Within r2SCAN, a Ga atom (neighbours O at 1.81, 1.82 and 1.86 Å; H at 1.61 Å; nearest metal Zn at 2.98 Å; 1.61 Å from the defect) at an O vacancy holding one H (charge +1; as H on metal; the missing O was bonded to 2 Ga and 1 Zn; nearest metals Ga at 1.7 Å, Zn at 1.8 Å, Ga at 2.1 Å, Zn at 3.6 Å and In at 3.6 Å) in a-InGaZnO4 cooled at a rate of 3 × 10¹² K/s (remark: not checked against measurements; a learned potential made the glass; includes a lasting rearrangement of the glass; without the cell's charged background, about 0.2 eV higher per unit of positive charge; with the core hole its sign may differ) is found to have an initial-state gallium 1s core-electron binding energy minus its mean value in the film without defects of 0.12 eV and a Ga 1s binding energy shift in the initial-state approximation, relative to the same atom without the defect of 0.49 eV.